First-principles data

oxygen-deficient m-ZrO2, S.G. P21/c, 3.12% of the oxygen sublattice vacant without charge compensation, Zr32O62 supercell, zero stress / r²SCAN+rVV10 / average Bader charge of Zr: 2.61 e / average Bader charge of O: -1.34 e